Calculations on monoclinic ZrP₂Se (space group Pm, no. 6) with r²SCAN+rVV10 yield a mean net atomic charge of Zr from Bader analysis of 1.81 e, a mean net atomic charge of P from Bader analysis of -0.38 e and a mean net atomic charge of Se from Bader analysis of -1.06 e.
Calculations on ScAu8Zn2 (space group C2/m) with r2SCAN yield a mean net atomic charge of Sc from Bader analysis of 1.72 e, a mean net atomic charge of Au from Bader analysis of -0.38 e and a mean net atomic charge of Zn from Bader analysis of 0.66 e.
With r²SCAN+U, we obtain for NiMn4O8 (space group C2/m) a mean net atomic charge of Ni from Bader analysis of 1.37 e, a mean net atomic charge of Mn from Bader analysis of 1.90 e and a mean net atomic charge of O from Bader analysis of -1.12 e.
With r2SCAN, we obtain for Pd3Pt2Ga2 (space group C2/m) a mean net atomic charge of Pd from Bader analysis of -0.13 e, a mean net atomic charge of Pt from Bader analysis of -0.63 e and a mean net atomic charge of Ga from Bader analysis of 0.83 e.
With r2SCAN, we obtain for tetragonal Rh₂FeAl (space group P4/mmm, no. 123) a mean net atomic charge of Rh from Bader analysis of -1.37 e, a mean net atomic charge of Fe from Bader analysis of 0.70 e and a mean net atomic charge of Al from Bader analysis of 2.05 e.
Calculations on triclinic Fe₂B₂O₅ (space group P1̄, no. 2) with r²SCAN+U yield a mean net atomic charge of Fe from Bader analysis of 1.52 e, a mean net atomic charge of B from Bader analysis of 2.42 e and a mean net atomic charge of O from Bader analysis of -1.58 e.
Calculations on tavorite V(PO₄)F with r²SCAN+U yield a mean net atomic charge of V from Bader analysis of 2.37 e, a mean net atomic charge of P from Bader analysis of 3.90 e, a mean net atomic charge of O from Bader analysis of -1.40 e and a mean net atomic charge of F from Bader analysis of -0.69 e.
With r2SCAN, we obtain for monoclinic Sr₂Ca (space group Cm, no. 8) a mean net atomic charge of Sr from Bader analysis of 0.47 e and a mean net atomic charge of Ca from Bader analysis of -0.82 e.